First-principles data

the reaction HCOOH* → HCO* + OH* on Ru(0001) precovered with 1.3 dmbd per nm², 1.59 nm² cell, dmbd: 2,3-dimethylbutadiene; rev-vdW-DF2 (remark: this method missed its lab check on clean surfaces' barriers; an adsorbed state may be short-lived); reverse activation energy relative to the separately adsorbed products: 0.61 eV
MoOCl4* dissociation to MoOCl3* + Cl* on Cl/Mo(110) with an initial coverage of 8.0 Cl atoms/nm², 1.12 nm² cell; optB88-vdW//rev-vdW-DF2 (remark: the same calculation in rev-vdW-DF2 missed its lab check on clean surfaces' barriers; the layer rearranges into a higher form than its reference, and a lower one may exist; only an estimate, as no saddle converged); reverse activation energy relative to the separately adsorbed products: 0.44 eV
the reaction SiHCl3* → SiHCl2* + Cl* on Si-terminated NbSi2(10-12) precovered with 6.5 Br per nm², 1.53 nm² cell; RPBE//rev-vdW-DF2 (remark: the surface itself rearranges; the layer rearranges into a higher form than its reference, and a lower one may exist); reverse activation energy relative to the separately adsorbed products: 1.87 eV; E_a,app (from the gas-phase reactant): 3.92 eV
the reaction Si3H8* → SiH3SiH2SiH2* + H* on Si-terminated CoSi2(111) precovered with 1.3 iPr-amd per nm², 1.49 nm² cell, iPr-amd: N,N'-diisopropylacetamidinate; RPBE//rev-vdW-DF2; reverse activation energy relative to the separately adsorbed products: 1.17 eV; E_a,app (from the gas-phase reactant): 1.85 eV
the reaction SiH3Cl* → SiH2Cl* + H* on Si-terminated IrSi(011) (axes b < a < c) precovered with 8.9 Cl per nm², 1.57 nm² cell; rev-vdW-DF2 (remark: this method missed its lab check on clean surfaces' barriers; the layer rearranges into a higher form than its reference, and a lower one may exist; the saddle has no imaginary mode on a rigid slab; DFT didn't follow the whole path); reverse activation energy relative to the separately adsorbed products: 1.64 eV
reaction CH3* → CH2* + H* on Si-terminated Mo3Si(110) precovered with 7.4 CH3 per nm², 1.35 nm² cell; r²SCAN+rVV10//rev-vdW-DF2 (remark: the same calculation in rev-vdW-DF2 missed its lab check on clean surfaces' barriers; the layer rearranges into a lower form than its reference; the layer has a lower arrangement that the search missed; the barrier may be too high, as the path starts above the reactants' lowest state); reverse activation energy relative to the separately adsorbed products: 0.68 eV
the reaction Rh(PF3)* → Rh* + PF3* on Rh(111) precovered with 6.0 P per nm², 1.01 nm² cell; optB88-vdW//rev-vdW-DF2 (remark: the same calculation in rev-vdW-DF2 missed its lab check on clean surfaces' barriers; the surface itself rearranges; the barrier may be too high, as the path starts above the reactants' lowest state); reverse activation energy relative to the separately adsorbed products: 0.89 eV
surface reaction CH3CH2OH_ads → CH3CH2O_ads + H_ads on Ir(111) with 2.9 × 10¹⁴ cm⁻² of preadsorbed CH2CHCH2, 1.03 nm² cell; RPBE//rev-vdW-DF2 (remark: the layer rearranges into a higher form than its reference, and a lower one may exist); reverse activation energy relative to the separately adsorbed products: 0.50 eV
reaction C6H6* → cyclo[CCHCHCHCHCH]* + H* on Ru/Si-terminated CsCl-type RuSi(110) precovered with 14.4 Si per nm², 0.97 nm² cell; optB88-vdW//rev-vdW-DF2 (remark: the same calculation in rev-vdW-DF2 missed its lab check on clean surfaces' barriers; the surface itself rearranges); reverse activation energy relative to the separately adsorbed products: 1.55 eV
H loss from adsorbed CH2 to give CH* and H* on the Al/Rh termination of RhAl(110) after preadsorption of 5.9 Al(CH3)/nm², 1.01 nm² cell; r²SCAN+rVV10//rev-vdW-DF2 (remark: the same calculation in rev-vdW-DF2 missed its lab check on clean surfaces' barriers; an adsorbed state may be short-lived; the surface itself rearranges; only an estimate, as no saddle converged); reverse activation energy relative to the separately adsorbed products: 1.08 eV
dissociation of adsorbed Si3H8 into adsorbed SiH3SiH2SiH2 and H on Co/Si-terminated CoSi(100) with 8.5 preadsorbed Cl atoms per nm², 1.17 nm² cell; r²SCAN+rVV10//rev-vdW-DF2 (remark: the same calculation in rev-vdW-DF2 missed its lab check on clean surfaces' barriers; the surface itself rearranges; the layer rearranges into a higher form than its reference, and a lower one may exist; the slab's lower magnetic state isn't used); reverse activation energy relative to the separately adsorbed products: 0.33 eV; E_a,app (from the gas-phase reactant): 0.48 eV